Calculated properties

| Crystal | Space group | System | Theory | Remark | Result |
|---|---|---|---|---|---|
| Li₇Ge₂ | Cmmm, orthorhombic | conduction electrons | HSE06 + SOC | - | maximum S²σ/τ at 300 K 0.15 ×10¹⁰ W/(m K² s); maximum S²σ/τ at 600 K 0.49 ×10¹⁰ W/(m K² s); maximum S²σ/τ at 900 K 0.84 ×10¹⁰ W/(m K² s) |
| InGeSe | R3̄m, rhombohedral | conduction electrons | r2SCAN + SOC | The undoped crystal's own electrons and holes change the coefficient by 10 μV/K or more up to 10¹⁸ per cm³ at 900 K, and the second set's often at heavier doping and lower temperature too. Those values hang on the gap, and on giving electrons and holes the same relaxation time. r2SCAN usually makes a gap too narrow. HSE06 gives these bands a gap of 0.72 eV | maximum power factor divided by relaxation time at 600 K with a Seebeck coefficient magnitude of at least 100 μV/K 2.6 ×10¹⁰ W/(m K² s) |
| MgC₂ | P4₂/mnm, tetragonal | conduction electrons | r2SCAN + SOC | - | maximum S²σ/τ at 300 K 3.5 ×10¹⁰ W/(m K² s); maximum S²σ/τ at 600 K 9.8 ×10¹⁰ W/(m K² s); maximum S²σ/τ at 900 K 18 ×10¹⁰ W/(m K² s) |
| FeSi-type OsSi | P2₁3, cubic | positive charge carriers (holes) | r2SCAN + SOC | The undoped crystal's own electrons and holes change the coefficient by 10 μV/K or more up to 10¹⁸ per cm³ at 300 K, up to 10²⁰ at 600 K and up to 10²⁰ at 900 K, and the second set's often at heavier doping and lower temperature too. Those values hang on the gap, and on giving electrons and holes the same relaxation time. HSE06 gives these bands a gap of 0.77 eV | maximum S²σ/τ at 300 K 11 ×10¹⁰ W/(m K² s); maximum S²σ/τ at 600 K 24 ×10¹⁰ W/(m K² s); maximum S²σ/τ at 900 K 38 ×10¹⁰ W/(m K² s) |
| RbLuS₂ | R3̄m, rhombohedral | positive charge carriers (holes) | HSE06 + SOC | - | maximum S²σ/τ at 300 K 6.7 ×10¹⁰ W/(m K² s); maximum S²σ/τ at 600 K 19 ×10¹⁰ W/(m K² s); maximum S²σ/τ at 900 K 34 ×10¹⁰ W/(m K² s) |
| BaTi(AsO4)2 | C2/m | holes | r2SCAN + SOC | - | maximum S²σ/τ at 300 K 17 ×10¹⁰ W/(m K² s); maximum S²σ/τ at 600 K 30 ×10¹⁰ W/(m K² s); maximum S²σ/τ at 900 K 36 ×10¹⁰ W/(m K² s) |
| ZnAlPSe | R3m, rhombohedral | conduction electrons | HSE06 + SOC | - | maximum S²σ/τ at 300 K 8.5 ×10¹⁰ W/(m K² s); maximum S²σ/τ at 600 K 28 ×10¹⁰ W/(m K² s); maximum S²σ/τ at 900 K 63 ×10¹⁰ W/(m K² s) |
| CaBeB₂O₅ | P2₁/c, monoclinic | positive charge carriers (holes) | HSE06 + SOC | The holes are so heavy that they may hop rather than move in bands, which the calculation assumes | maximum S²σ/τ at 300 K 8.5 ×10¹⁰ W/(m K² s); maximum S²σ/τ at 600 K 13 ×10¹⁰ W/(m K² s); maximum S²σ/τ at 900 K 14 ×10¹⁰ W/(m K² s) |